DFT results

Compound	Symmetry	System	Method	Remark	Density of states within about 0.4 eV of the Fermi energy [states/eV per atom]
B4 Fe1 Hf1	Cmmm	-	r2SCAN	-	0.308
Mo1 Ta1 W2	Fm-3m	neutral tungsten monovacancy (VW), 32 atoms/cell	r2SCAN+rVV10	-	0.540
Ga1 Mg1 Y3 Zn1	Cm	-	OFR2	-	0.718
Al1 Mg1 Sn2 Sr1	I-4m2	antimony-on-tin substitution (SbSn), sublattice concentration 1/10	HSE06	-	0.287
Ga3 Mg1 Pt12	P4/mmm	neutral platinum antisite on the gallium site (PtGa) (site 2 of 2), 32 atoms/cell	r2SCAN+SOC	-	0.720
Au2 Ni1 Zn1	P4/mmm	-	HSE12s	doubtful	0.229
Sr2Cu3InSn4	C222	-	MS0	-	0.307
Pt2 Sc1 Sn1	P63/mmc	zinc-on-tin substitution (ZnSn), sublattice concentration 1/8	r2SCAN	-	0.436
Ga2 In2 Mg7	C2/m	lead-on-indium substitution (PbIn), sublattice concentration 1/6	r2SCAN	-	0.340
Al2 Ga1 Pt4 Y1	R-3m	neutral gallium monovacancy (VGa), 32 atoms/cell	PBEsol	-	0.340
Ag1 O3 Se1	-	neutral oxygen monovacancy (VO) (3-fold site) in a sheet, 20 atoms/cell	PBEsol	-	0.358
Ca2ScAg3	P4/mmm	neutral Sc interstitial, 24-atom cell	PBEsol	-	0.749
ordered Ta0.5Nb0.5Mo2P3	P-6m2	antimony-on-phosphorus substitution (SbP) (next to 3 Mo and 3 Ta), sublattice concentration 1/18	rev-vdW-DF2	-	0.457
Hf4AlC2Se	P-6m2	neutral Al vacancy, 32-atom cell	HSE06	-	0.239
Al5 Ni2 Ta1	I4/mmm	tungsten-on-tantalum substitution (WTa), sublattice concentration 1/5	MN15-L	-	0.325
Mo5 Nb1 Pt2	P-4m2	palladium-on-platinum substitution (PdPt), sublattice concentration 1/8	PBEsol	-	1.047